{"compound": "RhB", "space_group": "#194", "method": "rev-vdW-DF2", "highest phonon wavenumber, LO-TO splitting not included [cm-1]": 661, "zero-point vibrational energy (ZPVE) [eV atom⁻¹]": 0.060, "molar vibrational entropy at 298 K (per mole of formula units) [J/(mol K)]": 41.1}
{"compound": "AlF₃ on the (111) surface of iridium", "method": "rev-vdW-DF2", "shortest interfacial Al–Ir bond, adsorbate Al to surface Ir [angstrom]": 2.54, "shortest interfacial F–Ir bond, adsorbate F to surface Ir [angstrom]": 2.29, "r_max(Al–F), adsorbate-internal bonds [angstrom]": 1.75}
{"compound": "formation of [Fe(H₃SiO₄)(H₂O)₅]⁺ from [Fe(H₂O)₆]²⁺ and H₃SiO₄⁻ with release of H₂O in aqueous solution", "system": "ligand, in any protonation state: silicate", "method": "r2SCAN-D4/SMD//B3LYP-D4 with 12 explicit outer waters", "remark": "the same calculation in ωB97M-V/SMD missed its lab check; the method's mean absolute error on like measurements is 1.9 log units", "log10 K_assoc at T = 25 °C": 3.4}
{"compound": "W(110) with 8.0×10¹⁴ F/cm² on its terrace", "system": "etch step *WOF + *F → WOF2(g) (the W is an adatom, and takes F from the terrace), 1.13 nm² supercell", "method": "rev-vdW-DF2//r2SCAN+rVV10", "remark": "not checked against measurements; a higher saddle may lie on the way; a structure isn't fully relaxed; its electronic state is in doubt; other bonds change too; the open-shell product is less sure; the saddle may be that of another motion", "highest overall barrier between any state and a later state, with the desorption step counted [eV]": 4.06}